{"compound": "Ni1 O6 Sb2", "space_group": "No. 65", "method": "SevenNet-0 (machine-learned potential)", "lowest q = 0 optical phonon frequency ν_opt (minus sign if imaginary) [cm^-1]": 94.17}
{"compound": "Al1 Mg3 Pd4", "space_group": "No. 139", "method": "PET-MAD-S 1.6 (machine-learned potential)", "stiffness matrix element C44 [GPa]": 63.89, "ν_VRH": 0.345, "aggregate compressional wave velocity VP [km s⁻¹]": 4.590, "speed of sound (shear waves, polycrystal) [km s⁻¹]": 2.233, "θD from the mean sound velocity [K]": 301.0}
{"compound": "ordered Sb2S0.5Se2.5", "space_group": "No. 12", "system": "-1.2% isotropic strain within the (001) plane", "method": "hybrid DFT (HSE06)", "theoretical VBM–CBM gap [eV]": 0.00}
{"compound": "Ta1 Ti1 W6", "space_group": "No. 123", "method": "DFT (r2SCAN)", "mean density of states in a window of roughly ±0.2 eV centred on EF [states/eV per atom]": 0.557, "G_VRH [GPa]": 96.66, "modulus of elasticity (Hill average) [GPa]": 259.6, "stiffness matrix element C11 [GPa]": 408.1, "stiffness matrix element C12 [GPa]": 224.1, "stiffness matrix element C13 [GPa]": 196.4}
{"compound": "Ba1 Nb2 O6 Sr1", "space_group": "No. 225", "method": "MACE-MPA-0 (machine-learned potential)", "G_VRH [GPa]": 72.61, "modulus of elasticity (Hill average) [GPa]": 189.6, "ν_VRH": 0.306, "aggregate compressional wave velocity VP [km s⁻¹]": 6.554, "speed of sound (shear waves, polycrystal) [km s⁻¹]": 3.468, "θD from the mean sound velocity [K]": 479.6}
{"compound": "BaCaZrTiO6", "space_group": "P4mm", "system": "on the lattice of BaPbZrTiO6", "method": "hybrid DFT (HSE06)", "theoretical VBM–CBM gap [eV]": 3.05}
{"compound": "Fe3 Hf1 Ta2", "space_group": "No. 123", "system": "in the NbTa2Fe3 lattice", "method": "DFT (r2SCAN)", "bulk modulus [GPa]": 206}
{"compound": "Li2 O3 U1", "space_group": "No. 12", "method": "DFT (PBEsol)", "volumetric mass density [g/cm^3]": 7.303, "average distance from each atom to its closest neighbor [angstrom]": 2.155, "lattice parameter along the a axis [angstrom]": 5.524, "lattice parameter b [angstrom]": 9.847, "length of lattice vector c [angstrom]": 5.273, "conventional-cell β [°]": 108.0}